r²SCAN+U predicts that CoPdZrO6 [P2/c] has a maximum local magnetic moment of 0.99 μB, a μ_0M_s of 0.00 T and a lowest energy among non-FM spin configurations, referenced to FM of -8 meV per magnetic atom. r²SCAN+rVV10 gives Ba2MoN2 [R-3] a density of 4.47 g cm⁻³, an energy relative to the most stable decomposition products of 152 meV atom⁻¹, a cohesive energy per atom of 4.76 eV/atom and a DOS at the Fermi level of 0.52 per eV per atom. r2SCAN predicts that Ni3TlPbS2 [R-3m] has a density of 8.85 g cm⁻³, an energy relative to the most stable decomposition products of 2 meV atom⁻¹, a cohesive energy per atom of 3.90 eV/atom and a DOS at the Fermi level of 0.51 per eV per atom. r2SCAN predicts that MgMn3Ni4 [Im-3m] has a compression modulus of 141 GPa. r²SCAN+rVV10 predicts that PbZnO2(OH)2 [P21/c] has a compression modulus of 136 GPa. r2SCAN predicts that the Ba2Sr2Mn2TaSbO11F (100) surface [I41] has a γ_surf of 0.97 J m⁻². r2SCAN predicts that ThFeSi3 [I4mm] has a modulus of rigidity (G) of 79 GPa and a Young's modulus (Y) of 199 GPa. r2SCAN predicts that Sr2B [I4/mmm] (remark: the magnetic order is undecided) has a maximum local magnetic moment of 0.05 μB, a μ_0M_s of 0.01 T and a Fermi-level spin polarization magnitude of 22 %. r2SCAN predicts that c-boron nitride has a calculated electronic band gap of 4.98 eV. In the lab, BN (F-43m) shows a band gap of 6.4 eV (zincblende, 300 K, indirect). HSE06+D3 gives Rb2CuFeCl6 [Fm-3m] a calculated direct band gap of 1.76 eV, a density of 3.58 g cm⁻³ and an energy relative to the most stable decomposition products of 29 meV atom⁻¹. r²SCAN+rVV10 predicts that the (010) surface of BiICl2 [Cmcm] has an ionization potential of 6.80 eV. r2SCAN predicts that Y2MnCoSn2 [P21/m] has a compression modulus of 77 GPa.